crystal  system  theory  remark  c-axis longitudinal speed of sound under open-circuit conditions [km/s]
wz-Al0.67Sc0.33N with a cation-site Gd concentration of 16.7%  σ = 0, single SQS configuration, Al24Sc16Gd8N48  r2SCAN+rVV10  -  7.18
Zn/Zr co-substituted wurtzite GaN with cation-site fractions of 16.7% Zn and 16.7% Zr  (0001) film, biaxial strain ε = +2%, one quasi-random cation arrangement in a Ga32Zn8Zr8N48 cell  DFT (PBEsol)  not checked against measurements  6.58
wz-ZnO with a cation-site Mg concentration of 66.7%  σ = 0, single SQS configuration, Mg32Zn16O48  r2SCAN meta-GGA  not checked against measurements  7.36
oxygen-deficient wurtzite Zn0.67Mg0.33O (6.25% of O sites vacant, no charge compensation)  σ = 0, single SQS configuration, Zn32Mg16O45  HSE06 hybrid DFT  not checked against measurements  6.35
wurtzite GaN with Zn on 12.5% of the cation sites and Ti on 12.5% of the cation sites  stress-free, one quasi-random Ga36Zn6Ti6N48 cell  DFT-LDA  not checked against measurements  7.61
B-substituted wurtzite AlN (25% of all cation sites) with neighboring c-plane cation layers filled one by one  unstrained Al36B12N48 supercell  DFT-LDA  -  11.65
wurtzite GaN with germanium substituted on 12.5% of cation sites and a compensating cation-vacancy concentration of 4.17% of cation sites  σ = 0, single SQS configuration, Ga40Ge6N48  DFT (PBEsol)  not checked against measurements  7.71
wurtzite GaN with Mg on 4.17% of the cation sites and O on 4.17% of the anion sites  stress-free, one quasi-random Ga46Mg2N46O2 cell  DFT (PBEsol)  not checked against measurements  7.87
wz-ZnO with a cation-site Be concentration of 41.7%  σ = 0, single SQS configuration, Zn28Be20O48  r2SCAN meta-GGA  not checked against measurements  7.45
wurtzite AlN with La on 8.33% of the cation sites  (0001) film at -3% biaxial strain, one quasi-random Al44La4N48 cell  r2SCAN+rVV10  not checked against measurements  10.22
Li/Al co-substituted wurtzite ZnO with cation-site fractions of 16.7% Li and 16.7% Al  σ = 0, single SQS configuration, Zn32Li8Al8O48  DFT (PBEsol)  not checked against measurements  6.28
wurtzite GaN with In on 16.7% of the cation sites  (0001) film at +1% biaxial strain, one quasi-random Ga40In8N48 cell  DFT-LDA  not checked against measurements  7.48
wurtzite Al0.67Sc0.33N with Zn on 18.8% of the cation sites and compensating vacancies on 6.25% of the N sites  stress-free, one quasi-random Al23Sc16Zn9N45 cell  r2SCAN meta-GGA  -  7.42
wurtzite-structure GaN with an overall cation-site Sc fraction of 50% and the dopants placed only in every other basal plane  unstrained Ga24Sc24N48 supercell  DFT (PBEsol)  not checked against measurements  6.79
Mg/Si co-substituted wurtzite AlN with cation-site fractions of 12.5% Mg and 12.5% Si  σ = 0, single SQS configuration, Al36Mg6Si6N48  r2SCAN meta-GGA  -  10.81
Zn/Si co-substituted wurtzite Al0.75Sc0.25N with cation-site fractions of 8.33% Zn and 8.33% Si  σ = 0, single SQS configuration, Al28Sc12Si4Zn4N48  r2SCAN meta-GGA  -  9.05